First-principles data

CHF3 adsorbed on F-terminated Si(100)-(2×1) with one F per dimer atom (undissociated, 0.85 molecules/nm²) was studied in r2SCAN+rVV10 (remark: not checked against measurements), where its adsorption energy (negative if bound) equals -0.35 eV.
Within RPBE-D3//r2SCAN+rVV10, NbCl5 adsorbed on α-cristobalite SiO2(101) with 4.9 single silanols per nm² (coverage 0.61 per nm², intact) (remark: the same calculation in r2SCAN+rVV10 missed its lab check) is found to have an adsorption energy (negative if bound) of -0.75 eV.
N2O adsorbate on a bare m-HfO2(-111) slab (undissociated, 0.76 molecules/nm²) was studied in rev-vdW-DF2//r2SCAN+rVV10, where its adsorption energy (negative if bound) equals -0.42 eV.
CO on fluorinated α-Al2O3(0001) with 15.3 bridging F/nm² (undissociated, 0.73 molecules/nm²) was studied in rev-vdW-DF2//r2SCAN+rVV10 (remark: not checked against measurements), where its adsorption energy (negative if bound) equals -0.10 eV.